DFT results

When Al$_4$Zn$_3$Y (space group P4/mmm, No. 123) is calculated with DFT-HSE06, the computed band gap is 0.00 eV.
We ran DFT-HSE06 on SrBaS$_2$O$_8$ (space group R-3, No. 148) and found that its computed band gap is 7.79 eV.
When cubic perovskite calcium ferrate(IV) (space group Pm-3m, No. 221) is calculated with DFT-HSE06, the computed band gap is 0.00 eV.
When Ag8Ga (space group I4/mmm) is calculated with r2SCAN+rVV10, the computed band gap is 0.00 eV.
When GaFe$_7$ (space group I4/mmm, No. 139) is calculated with DFT-PBEsol, the computed band gap is 0.00 eV.
When Sc2Zr2CoNiZn2 (space group I4mm) (at 8 GPa) is calculated with r2SCAN+SOC, the computed band gap is 0.00 eV.
We ran DFT-HSE06 on Ba2SiAl (space group R3m) (on the lattice of Ba2GaAl) and found that its computed band gap is 0.00 eV.
When SrBi2ZrO6 (space group R3) (at 4 GPa) is calculated with mBEEF, the computed band gap is 3.50 eV.
We ran GW (G₀W₀@PBEsol) on Ba2SrWO6 (space group Fm-3m) (on the lattice of Ba2CaWO6) and found that its computed band gap is 4.51 eV.
When Sr$_2$BaSb$_2$ (space group P-3m1, No. 164) is calculated with GLLB-SC, the computed band gap is 1.23 eV.
When In2Al4AsSb5 (space group P3m1) (on the lattice of Ga2Al4AsSb5) is calculated with DFT-r2SCAN, the computed band gap is 0.30 eV.
When Be5Pt (space group F-43m) is calculated with DFT (LDA) (remark: doubtful: the gap is so narrow that the bands may be crossed or inverted), the computed band gap is 0.14 eV.
When AlSc$_2$K$_3$Sb$_3$H$_3$ (space group R3, No. 146) (fixed Rb$_3$Sc$_2$AlSb$_3$H$_3$ cell) is calculated with DFT-HSE06, the computed band gap is 2.19 eV.
Experiment gives unstrained SrHfO3 (cubic perovskite, Pm-3m) a band gap of 6.1 eV. When SrHfO3 (space group Cmcm) (+2% biaxial strain in the (001) plane) is calculated with DFT (LDA), the computed band gap is 3.85 eV.
When BaSrTe2O8 (space group R-3) is calculated with AM05, the computed band gap is 2.54 eV.
When Pt2AgSn (space group Fm-3m) is calculated with SCAN, the computed band gap is 0.00 eV.
We ran WC on AlTiC (space group P4/nmm, No. 129) and found that its computed band gap is 0.00 eV.
We ran DFT-HSE06 on GaIn$_4$PAs$_4$ (space group R3m, No. 160) and found that its computed band gap is 0.55 eV.
We ran sX-LDA on Sc$_3$Te$_2$Se (space group P-3m1, No. 164) (-4.5% [0001] uniaxial strain) and found that its computed band gap is 0.00 eV.
When GaAlSc$_2$N$_4$ (space group C2/m, No. 12) ((001)-plane biaxial strain: +1.2%) is calculated with DFT-r2SCAN, the computed band gap is 1.56 eV.
We ran DD-r2SCANH on Cd$_4$ZnS$_2$Se$_3$ (space group R3m, No. 160) (ε$_{biax}$ = +2% in the (0001) plane, all other strains zero) and found that its computed band gap is 1.89 eV.
We ran DFT-HSE06 on In$_2$GaPBi$_2$ (space group P3m1, No. 156) and found that its computed band gap is 0.00 eV.
We ran PBE0-1/3 on ZnCd$_3$Te$_4$ (space group Amm2, No. 38) (uniaxially strained by +3% along [100], zero transverse strain) and found that its computed band gap is 2.63 eV.
When NbTiO$_4$ (space group Cmmm, No. 65) is calculated with DFT-HSE06, the computed band gap is 0.00 eV.